| Formula | Space group | System | Method | Result | experiment |
|---|---|---|---|---|---|
| ZnTlAlSe2STe | P1 | - | HSE06 | density 5.363 g/cm³; mean distance to the nearest neighbour 2.421 Å; lattice constant a 5.639 Å; lattice constant b 5.665 Å; lattice constant c 7.030 Å; mean distance from Se to its 3 nearest neighbours 2.528 Å | - |
| Ti$_{2}$Ga | #63 | - | r2SCAN | density 5.689 g/cm³; mean distance to the nearest neighbour 2.726 Å; lattice constant a 3.033 Å; lattice constant b 13.96 Å; lattice constant c 4.561 Å; mean distance from the Ga site to its 12 nearest neighbours 2.848 Å | - |
| Pb$_{2}$Si | #156 | - | r2SCAN | density 7.266 g/cm³; mean distance to the nearest neighbour 2.737 Å; lattice constant a 4.521 Å; lattice constant c 11.43 Å; mean distance from the Pb site to its 4 nearest neighbours 2.842 Å | - |
| face-centered cubic metallic silver | - | uniaxial strain ∥ [110]: +1% | r2SCAN | density 10.33 g/cm³; mean distance to the nearest neighbour 2.899 Å; shortest distance from Ag to its first shell of neighbours 2.899 Å; longest distance from Ag to its first shell of neighbours 2.931 Å; mean transverse strain -0.359 % | unstrained Ag (Fm-3m): density 10.5 g/cm³ (bulk) |